{"formula": "Al₂ZrO₅", "sg": "Cmcm", "xc": "r2SCAN meta-GGA", "bulk modulus B [GPa]": 201}
{"formula": "Fe₉Si(112)", "sg": "I4₁/a", "xc": "r2SCAN meta-GGA", "specific surface energy [J/m²]": 2.55}
{"formula": "RhVOF₄", "sg": "P1̄", "xc": "r2SCAN+U", "volume [Å3/atom]": 13.1}
{"formula": "Li₃Ni₂RuO₆", "sg": "Fddd", "xc": "r2SCAN+U", "volume [Å3/atom]": 9.0}
{"formula": "SiOSe", "sg": "Cmc2₁", "case": "spin polarization neglected", "xc": "r2SCAN+rVV10", "crystallographic density D_x [g/cm^3]": 3.38, "cohesive energy E_c [eV/atom]": 5.17}
{"formula": "CsCd₄Fe₅S₁₂", "sg": "P1", "xc": "r2SCAN meta-GGA", "volume [Å3/atom]": 24.1}
{"formula": "BaC2", "sg": "I4/mcm", "xc": "r2SCAN meta-GGA", "ΔE_f [eV/atom]": 0.04, "experimental value": "BaC2 (I4/mmm): formation enthalpy -18 kcal/mol, or -0.26 eV/atom (298 K)"}
{"formula": "Sc₂Fe₃Ru", "sg": "P6₃/mmc", "case": "double counting: fixed, bands: r2scan, kelvin: 600", "xc": "r2SCAN+DMFT at 600 K with a fixed double counting", "spectral weight on magnetic ions normalised to the total at the poorer edge of the DMFT energy gap, assigned 0 if there is no gap or a broad band sets it [%]": 0.00}